According to r²SCAN+rVV10, the reaction GaMe3 → GaMe2* + Me* (dissociative adsorption) on bare Si(100), with buckled dimers (p(2×2)) (periodic cell with a 1.18 nm² cross section) has a length of the new Ga-Si bond in the product of 2.38 Å and a length of the new C-Si bond in the product of 1.88 Å.